Calculated properties

| Compound | Symmetry | Case | Theory | Result |
|---|---|---|---|---|
| orthorhombic CuNiO2 | Cmme | - | r2SCAN+U | volume 9.4 Å³ per atom |
| cubic V6NiSn | Pm-3 | double counting: fixed, bands: r2scan, kelvin: 600 | r2SCAN+DMFT at 600 K with a fixed double counting, paramagnetic | DMFT spectral gap in the paramagnetic state 0.0 eV; correlation-induced mass enhancement calculated with DMFT 1.37; DMFT Sommerfeld coefficient per mole of formula units 47.8 mJ/(mol K²); largest screened local moment along one axis from paramagnetic DMFT 0.37 Bohr magnetons; largest equal-time local moment ⟨m_z²⟩^(1/2) from dynamical mean-field theory (DMFT) 1.89 Bohr magnetons |